At the r2SCAN meta-GGA level, the (112̄0) face of InGaP₂ (space group P3m1) (6.0-Å-thick slab) shows an electron affinity of 4.38 eV.
According to DFT-LDA, a 2D slab of Sb₂Se₂Te (space group R3m) (2L) (remark: doubtful) has an electron affinity of 4.30 eV.
According to PBE+D3(BJ), the (112̄0) face of ZnSiN₂ (zinc silicon nitride) (space group R3̄m) (5.7-Å-thick slab) has an electron affinity of 4.29 eV.
According to DFT-LDA, the (100) face of beta-GaAlO₃ (11.7-Å-thick slab) has an electron affinity of 4.06 eV.